Calculated properties

Within r²SCAN, intermetallic FeNi (Pmmn) is found to have a Fe 3d orbital occupancy per atom of 6.7, an iron 3d band centre (filled states only, Fermi level at zero) of -3.00 eV, a Ni 3d orbital occupancy per atom of 8.8 and a nickel 3d band centre (filled states only, Fermi level at zero) of -2.30 eV. C10H8Au2Br6N2 (C2/c) was studied in r²SCAN+rVV10, where its C 2p orbital occupancy per atom equals 2.7, its occupied C 2p band center relative to the valence band maximum equals -5.13 eV, its Br 4p orbital occupancy per atom equals 5.3 and its occupied Br 4p band center relative to the valence band maximum equals -1.41 eV. calcium platinum copper nitride (Ca2PtCuN) (P4/mmm) was studied in r²SCAN, where its Pt 5d orbital occupancy per atom equals 9.6, its platinum 5d band centre (filled states only, Fermi level at zero) equals -2.41 eV, its Cu 3d orbital occupancy per atom equals 9.5, its copper 3d band centre (filled states only, Fermi level at zero) equals -3.23 eV, its N 2p orbital occupancy per atom equals 4.8 and its nitrogen 2p band centre (filled states only, Fermi level at zero) equals -3.16 eV. calcium actinium bismuth oxide (Ca2AcBiO6) (R3) was studied in r²SCAN, where its Ac 5f orbital occupancy per atom equals 0.5, its occupied Ac 5f band center relative to the valence band maximum equals -1.32 eV, its O 2p orbital occupancy per atom equals 5.1 and its occupied O 2p band center relative to the valence band maximum equals -1.33 eV. Cs2OsBrCl5 (I4mm) was studied in r²SCAN+rVV10, where its Cl 3p orbital occupancy per atom equals 5.5 and its occupied Cl 3p band center relative to the valence band maximum equals -3.32 eV. intermetallic La3CoIn (R-3c) was studied in r²SCAN, where its La 5d orbital occupancy per atom equals 2.2, its lanthanum 5d band centre (filled states only, Fermi level at zero) equals -1.71 eV, its La 4f orbital occupancy per atom equals 0.2, its lanthanum 4f band centre (filled states only, Fermi level at zero) equals -1.39 eV, its Co 3d orbital occupancy per atom equals 7.9 and its cobalt 3d band centre (filled states only, Fermi level at zero) equals -2.26 eV. Ba3Sb2O6 (P-1) was studied in r²SCAN, where its Ba 5p orbital occupancy per atom equals 5.9, its occupied Ba 5p band center relative to the valence band maximum equals -11.40 eV, its Sb 5s orbital occupancy per atom equals 1.3, its occupied Sb 5s band center relative to the valence band maximum equals -6.28 eV, its Sb 5p orbital occupancy per atom equals 1.8 and its occupied Sb 5p band center relative to the valence band maximum equals -3.22 eV. intermetallic La2Ni4Ga5 (Fmmm) was studied in r²SCAN, where its La 5d orbital occupancy per atom equals 2.3, its lanthanum 5d band centre (filled states only, Fermi level at zero) equals -2.45 eV, its La 4f orbital occupancy per atom equals 0.2, its lanthanum 4f band centre (filled states only, Fermi level at zero) equals -1.64 eV, its Ni 3d orbital occupancy per atom equals 8.9 and its nickel 3d band centre (filled states only, Fermi level at zero) equals -1.79 eV.